Formula  Symmetry  Case  Method  Remark  Result
α-quartz SiO2(10-10) with 7.6 vicinal silanols per nm²  -  band of the O-H stretch of weakly hydrogen-bonded OH bonded to Si (one mode per cell) at the reacting site before the step O-H* + SiMe3(NMe2) → O-SiMe3* + HNMe2, 1.3 nm² cell  rev-vdW-DF2  -  average bond length for the stretching mode 0.984 angstrom
α-gallium nitride  -  Ir-on-Ga substitution, charge -1, spin 3/2, about C3v symmetry, nucleus: Ga with 4 N at 1.90 to 1.97 Å, 3.15 Å from the atom with the most spin, mean of 3 alike  DFT-HSE06  the isotropic part lacks core polarization  ⁶⁹Ga principal hyperfine coupling constant (smallest in magnitude) 9.69 MHz; intermediate-magnitude principal value of the ⁶⁹Ga hyperfine tensor 11.4 MHz; principal value of A(⁶⁹Ga) with the greatest magnitude 12.9 MHz
amorphous Zn2SiO4  -  reaction Si-O + H2 → Si-H + H-O of one molecule with one Si-O bond, mean over 3 typical bonds  r2SCAN+rVV10  this method missed its lab check on reaction energies; a learned potential made the glass; the search is unsure in glasses with a metal; reducing the cations instead may be far more favourable; many such bonds gave no path; at some sites the attacked bond doesn't fully break  reaction energy ΔE referenced to the isolated molecule and the bare glass, negative if favorable 1.14 eV
gas-phase abstraction SiH(N(CH3)2)3 + CH3 → SiH(N(CH2)(CH3))(N(CH3)2)2 + CH4  -  -  ωB97X-D3(BJ)  -  new C–H bond length in the second product 1.10 angstrom; C–H Mayer bond order in the second product (new bond) 1.00; Hirshfeld charge on C in the second product -0.17 e
Na-substituted SrTiO₃ perovskite (2 Na replacing Sr, 1 O vacancy, 8-f.u. cell)  -  minimum-energy configuration among those sampled, fully optimized, P1 symmetry, a ≤ b ≤ c in pseudocubic notation, monodomain, clamped-cell response at 0 K  DFT-PBEsol  the same calculation in r2SCAN+rVV10 missed its lab check; a very soft mode makes the permittivity uncertain along one axis; the cell is polar, so this may be a frozen ferroelectric's response; its symmetry isn't settled; omits the quantum motion that keeps real SrTiO3 non-polar  smallest principal component of the static permittivity tensor 92.2; intermediate principal static dielectric constant 145; highest principal value of the static permittivity tensor 530
Ru(0001) with 1 ML of H in fcc sites  -  C atom (bonded to 3 H, and to Ru of the surface) of intact adsorbed CH3, surface coverage 0.99 nm⁻²  RPBE ΔSCF on r2SCAN+rVV10 geometries  not checked against measurements; at best metastable, as a reacted form is lower  E_B(C 1s) + Φ(adsorbate-free surface) − E_B(C 1s of C bonded to 4 H in gas-phase CH₄) -3.20 eV
Re  P63/mmc  free-standing 0.56 nm diameter [10-10] nanowire, 8 atoms per repeat  DFT-r2SCAN  -  average bond length change upon relaxation from the ideal cut -5.6 %; maximum transverse internuclear separation d_max in the wire 4.2 angstrom
V_Si plus added H close to the interface between HfSiO₄ and Si(001)  -  top interface HfSiO₄/Si(001), no. 1, 3.1 Å on the Si side  TASK  one site in one model; includes a wider rearrangement of the stack; the same calculation in HSE06 missed its lab check  E(0/-1) − E_V, with E_V of Si 0.70 eV
Al1 Os1  Pm-3m, no. 221  In-on-Os substitution, rich limits from the elemental reference phases or the onset of spontaneous vacancy formation, neglecting secondary compound phases  optB86b-vdW on r2SCAN geometries  not checked against measurements  dissolution energy of In from bulk In (Os-rich) 1.24 eV; dissolution energy of In from bulk In (Al-rich) 0.50 eV
amorphous InGaZnO_x (In/Ga/Zn molar ratio 5/1/3)  -  O atom (of a hydroxyl; neighbours Zn at 2.09 Å (which has 5 O), In at 2.13 Å (5 O), In at 2.49 Å (5 O); H at 1.002 Å; 1.0 Å from the defect) at interstitial H (charge -1; as a hydroxyl; nearest metals Zn at 2.3 Å, Zn at 2.4 Å, In at 2.5 Å, Zn at 2.7 Å and Ga at 2.8 Å)  HSE06 ΔSCF on r2SCAN geometries  a learned potential made the glass; the structure isn't a minimum in HSE06; it may ionize in a larger cell; metals trap two of the electrons, and in HSE06 such forms are almost never as stable as charge +1; includes a lasting rearrangement of the glass; without the cell's charged background, about 0.2 eV higher per unit of positive charge  O 1s BE shift vs. mean O BE of the defect-free film 1.22 eV
HZO  Pc, no. 7  Ga–C complex (Ga_Hf–C_O), polar orthorhombic phase, Hf and Zr in alternate (001) planes, charge 0, spin 1/2, on the O site with 2 Hf and 1 Zr at a mean 2.11 Å, about C1 symmetry, nucleus: Zr with 7 O at 2.03 to 2.83 Å and 1 C at 2.31 Å, 2.31 Å from the atom with the most spin  PBEsol on HSE06 geometries  this charge is never the stable one; the isotropic part lacks core polarization  axial hyperfine parameter b of ⁹¹Zr (defined by A∥ = a + 2b) -0.75 MHz
monoclinic zirconium dioxide  -  Sr–C complex (Sr_Zr–C_O), charge -1, spin 1/2, on the O site with 3 Zr at a mean 2.09 Å, about C1 symmetry, nucleus: O with 1 C at 1.44 Å and 3 Zr at 2.22 to 2.25 Å, 1.44 Å from the atom with the most spin  DD-PBE0 on HSE06 geometries  -  a_iso(¹⁷O) -8.96 MHz; anisotropic ¹⁷O hyperfine coupling constant b (A∥ = a + 2b) -12.1 MHz; nuclear quadrupole coupling constant of ¹⁷O -6.80 MHz; spin density integrated over the atom's Voronoi cell 0.075 electrons
β-phase Si₃N₄(0001) at coverages of 6.0 NH₂ nm⁻² and 6.0 NH nm⁻²  -  reaction N-InMe(NH2)* + NH3 → N-In(NH2)2* + CH4 (co-reactant's ligand exchange; following N-H* + InMe3 → N-InMe2* + CH4 and then N-InMe2* + NH3 → N-InMe(NH2)* + CH4; the grafted In is bonded to one N and two NH2 of the surface), in-plane supercell area of 1.50 nm²  transition-state theory on r2SCAN+rVV10  this method missed its lab check on barriers  log10 k for the surface reaction of the adsorbed reactant (k in s⁻¹, 300 °C) 0.0; log10 k for the surface reaction of the adsorbed reactant (k in s⁻¹, 400 °C) 1.8
niobium nitride  P-6m2, no. 187  Bi diffusion via vacancies, N sublattice, paired with V_N, rich limits at the elemental references or the onset of spontaneous vacancy formation, other compounds not considered  optB86b-vdW on r2SCAN geometries  the same calculation in r2SCAN missed its lab check; an upper bound; diffusion in real samples may be far faster  Nb-rich activation energy for diffusion via equilibrium vacancies 5.25 eV; N-rich activation energy for diffusion via equilibrium vacancies 7.92 eV
bare wurtzite ZnO(10-10)  -  C atom (in C2H5Zn; bonded to 3 H and C) of the adsorbed product of the step ZnEt2 → ZnEt* + Et*, coverage 0.75 per nm²  r2SCAN ΔSCF on r2SCAN+rVV10 geometries  not checked against measurements; the product may have lower forms  carbon 1s binding-energy shift relative to gas-phase Zn(C2H5)2 C bonded to 3 H and C -0.32 eV; initial-state part of the C 1s shift (relative to C bonded to 3 H and C in gaseous ZnEt2) 1.08 eV; C 1s CLS, final-state part, vs. C bonded to 3 H and C in ZnEt2(g) -1.40 eV
amorphous InGaZnO_x (In/Ga/Zn molar ratio 3/1/1)  -  Zn atom (neighbours O at 1.94, 2.01 and 2.05 Å; H at 1.64 Å; nearest metal In at 3.10 Å; 1.64 Å from the defect) at an O vacancy with one H 4.0 Å away (charge -1; as H on metal; the missing O was bonded to 2 In and 2 Zn; the metals nearest to the vacant site are Ga at 1.6 Å, In at 1.6 Å, Zn at 2.1 Å, Ga at 3.2 Å and Zn at 3.4 Å)  HSE06 ΔSCF on r2SCAN geometries  not checked against measurements; a learned potential made the glass; it may ionize in a larger cell; metals trap two of the electrons, and in HSE06 such forms are almost never as stable as charge +1; without the cell's charged background, about 0.2 eV higher per unit of positive charge  Zn 2p BE shift vs. mean Zn BE of the defect-free film -0.21 eV
interstitial H near the interface of SiO2 on Si(001)  -  0.6 Å into the amorphous SiO2 from interface 1, bonded to 2 Si at charge +1, bonded to 1 Si at charge -1, Fermi level at the VBM of Si, against H2 molecules  DFT-r2SCAN  one site in one model; its depth differs with its charge; not checked against measurements  defect formation energy in charge state +1 0.60 eV
the gas-phase dissociative ionization e⁻ + Sn(NMe2)2 → Sn(NMe2) + NMe2⁺ (rearranged) + 2 e⁻  -  -  r2SCAN-D4//ωB97X-D3(BJ)  not checked against measurements  E_th (thermochemical, 0 K) 8.34 eV
Zr₁/h-BN monolayer (single adatom)  -  -  transition-state theory on rev-vdW-DF2 with r2SCAN+rVV10's prefactor  the same calculation in r2SCAN+rVV10 missed its lab check on barriers; a closer site of lower spin may have been missed  hopping rate per path in the easiest direction at 25 °C 2.1e+08 s⁻¹; hopping rate per path in the easiest direction at 100 °C 1.4e+09 s⁻¹; hopping rate per path in the easiest direction at 250 °C 1.3e+10 s⁻¹; hopping rate per path in the easiest direction at 400 °C 4.3e+10 s⁻¹
amorphous In-Zn oxide (In:Zn = 1:1)  -  O atom (bonded to 3 In and 1 Zn; 2.50 Å from the defect) at an O vacancy holding two H (charge 0; as two H on metals; the missing O was bonded to 3 In and 1 Zn; nearest metals Zn at 1.9 Å, In at 2.1 Å, In at 2.2 Å, In at 2.8 Å and In at 3.0 Å)  LAK on r2SCAN geometries  such values missed their lab check; a learned potential made the glass  nuclear quadrupole coupling constant C_Q of ¹⁷O 2.13 MHz
amorphous InGaO_x (In/Ga = 1/2)  -  O atom (neighbours Ga at 1.79 Å (which has 4 O), Ga at 1.87 Å (4 O), Ga at 2.08 Å (5 O)), no defects, quench #4  HSE06 ΔSCF on r2SCAN geometries  not checked against measurements; a learned potential made the glass  O 1s BE shift vs. mean O BE of the defect-free film -0.39 eV
Al1 In1 P2  P-4m2, no. 115  Nb-on-Al substitution  DD-RSH-CAM  -  lowest stable net charge -1 e
IrCl₃* → IrCl₂* + Cl* on Ir(111) precovered with 15.5 Zn/nm²  -  in-plane cell area 1.03 nm²  harmonic transition-state theory on rev-vdW-DF2  this method missed its lab check on clean surfaces' barriers; may be too fast, as any rise to the separated fragments isn't counted  common logarithm of the reaction probability per molecule striking the surface from the gas at 300 °C 0.0
zirconium disilicide  Cmcm, no. 63  Ge diffusion via vacancies, substitutional on the Si site, bound to V_Si, lattice parameters c < a < b, chemical-potential bounds set by elemental phases or spontaneous vacancies, no competing compounds  RPBE on r2SCAN geometries  the same calculation in r2SCAN missed its lab check; diffusion in real samples may be far faster  Zr-rich activation energy for diffusion via equilibrium vacancies 1.06 eV; Si-rich activation energy for diffusion via equilibrium vacancies 1.89 eV